DFT results

## cubic CuPt7 (space group Fm-3m), Cu-site Al (AlCu), substituted fraction x = 1/4
hybrid DFT (HSE06) results
remark: doubtful
energy of substitution: -2.68 eV

## monoclinic Li3NaCs2As2 (space group Pm), Na-site K (KNa), substituted fraction x = 1/4
SevenNet-0 (machine-learned potential) results
energy of substitution: 0.39 eV

## tetragonal Pt2Si, Pt-site Ca (CaPt), substituted fraction x = 1/16
hybrid DFT (HSE06) results
energy of substitution: 2.51 eV

## hexagonal Mn5Si3 (space group P6_3/mcm), Si-site Ga (GaSi), substituted fraction x = 1/12
MACE-MPA-0 (machine-learned potential) results
energy of substitution: 1.17 eV

## CuInHfSe4 (space group Imma), Zn substituting for Cu, 1 in 4
WC results
remark: doubtful: it includes the strain energy of another functional's geometry
energy of substitution: -0.57 eV

## orthorhombic MnMg3N3 (space group Cmcm), N-site P (PN) (6-fold site), substituted fraction x = 1/12
hybrid DFT (HSE06) results
energy of substitution: 2.33 eV

## monoclinic Ti3SiO8 (space group Pm), Ti-site Hf (HfTi) (site 3 of 3), substituted fraction x = 1/6
DFT (r2SCAN) results
energy of substitution: -0.87 eV

## MgSiO3 post-perovskite (space group Cmcm), Mg-site As (AsMg), substituted fraction x = 1/6
DFT (PBEsol) results
energy of substitution: 7.30 eV